Simulation summary

Q: What does r2SCAN+rVV10 give for HfTl2Se3(001) surface (P2_1/m, #11) (half a plane of Tl termination above Se)?
A: The mean in-plane tensile surface stress is 0.1 N/m.

Q: What does r2SCAN with HSE06 band edges give for an Al atom occupying a Zn lattice site in LiZn(CO3)(OH) (Pmn2_1, #31) (optimal growth conditions for forming the defect) (remark: further charges may be stable)?
A: The energy of formation for net charge +1 with the electron chemical potential at the VBM is -1.71 eV, the energy of formation for net charge 0 with the electron chemical potential at the VBM is 2.14 eV and the energy of formation for net charge -1 with the electron chemical potential at the VBM is 8.30 eV.

Q: What does r2SCAN+rVV10 give for ordered AgIn0.5Ga0.5TeSe(110) surface (C2, #5) (Se termination above Ga, from the bulk band edges)?
A: The valence band maximum below the vacuum level is 5.53 eV.

Q: What does r2SCAN meta-GGA give for PdUGe(001) surface (Pnma, #62) (PdGe termination above U)?
A: The mean in-plane tensile surface stress is 2.4 N/m.

Q: What does r2SCAN meta-GGA give for GaCo4CuS8(110) surface (F-43m, #216) (half a plane of S termination above CuCo2GaS4, from the bulk band edges)?
A: The valence band maximum below the vacuum level is 6.23 eV.

Q: What does r2SCAN with HSE06 band edges give for a H interstitial in InN (optimal growth conditions for forming the defect)?
A: The E_form (EF at midgap) is 0.22 eV.

Q: What does r2SCAN meta-GGA give for a neutral Rb vacancy in Rb2SnSi3O9 (P63/m) (Rb-rich)?
A: The formation energy E_f is 5.47 eV.

Task: estimate the HSE06 hybrid DFT result for Cl on O's site next to In on Ga's site in β-Ga2O3 (C2/m).
Answer: complex binding energy for Fermi level at the host's own trapped hole's level (energy released on pairing) -0.14 eV, complex binding energy for EF at midgap (energy released on pairing) -0.14 eV, complex binding energy for EF at the CBM (energy released on pairing) -0.14 eV and complex binding energy for neutral pair from neutral constituents (energy released on pairing) -0.14 eV

Task: estimate the HSE06 hybrid DFT result for the (31-1) surface of Hf3Sn2S8 (C2/m) (ending in S over S and Hf, from the bulk band edges).
Answer: valence band maximum below the vacuum level 5.81 eV

Q: What does HSE06 hybrid DFT give for Zn diffusing interstitially in MgO (net charge 0) (remark: this method missed its lab check)?
A: The migration energy Em for 3D transport is 0.87 eV.

Task: estimate the r2SCAN meta-GGA result for the (001) surface of CaAg (Cmcm) (ending in CaAg over CaAg).
Answer: work function 3.03 eV

Task: estimate the r2SCAN meta-GGA result for marcasite-type NiSb2(100) surface (half a plane of Ni termination above Sb).
Answer: surface energy γ 0.81 J/m²